Within r2SCAN+D3(BJ), a Cu substitutional on Se (Cu<sub>Se</sub>) (site 1 of 2) in beta-selenious anhydride (1 out of 16) (remark: doubtful: the cell's symmetry or starting geometry may have kept it from a lower structure) is found to have a ΔE<sub>sub</sub> of 3.10 eV.

A Li substitutional on Cu (Li<sub>Cu</sub>) in L12 Cu<sub>3</sub>Au (1 out of 24) was studied in r2SCAN+rVV10 (remark: doubtful: it includes the strain energy of another functional's geometry), where its ΔE<sub>sub</sub> equals -0.54 eV.

Within HSE, a Lu substitutional on Sc (Lu<sub>Sc</sub>) in tetragonal ScLaP (space group I4/mmm) (1 out of 10) is found to have a ΔE<sub>sub</sub> of 0.34 eV.

Within PET-OMat-S (machine-learned potential), an Y substitutional on Ba (Y<sub>Ba</sub>) in hexagonal BaLiAs (space group P-6m2) (1 out of 8) is found to have a ΔE<sub>sub</sub> of 0.49 eV.

C substituting for B (next to 4 Ru) in Ca2Ru3CoB4 (space group P-4m2) (1 in 16) was studied in HSE, where its ΔE<sub>sub</sub> equals 0.92 eV.

A Nb substitutional on Ta (Nb<sub>Ta</sub>) (site 2 of 2) in orthorhombic Ta<sub>2</sub>TiZrSi<sub>8</sub> (space group Pmm2) (1 out of 8) was studied in r2SCAN+SOC (remark: doubtful: it includes the strain energy of another functional's geometry), where its ΔE<sub>sub</sub> equals -0.43 eV.

Within GGA-PBEsol, a Cl substitutional on C (Cl<sub>C</sub>) in rhombohedral trinickel carbide (1 out of 8) is found to have a ΔE<sub>sub</sub> of 2.46 eV.

Within r²SCAN, a B substitutional on C (B<sub>C</sub>) (site 1 of 2) in monoclinic VNb<sub>2</sub>CN<sub>2</sub> (space group Pm) (1 out of 4) is found to have a ΔE<sub>sub</sub> of 1.46 eV.